Simulation summary

Tl₃VSe₄ (#217) by HSE06 -> calculated Eg 2.31 eV
RbNa₂NbO₄ (#121) by DD-RSH-CAM with spin-orbit coupling -> calculated Eg 8.06 eV
BaSrSmSbO₆ (#216) by HSE06 (remark: 4f levels left out) -> calculated Eg 5.45 eV
SrCaPb (Pnma) by HSE06 -> calculated Eg 0.65 eV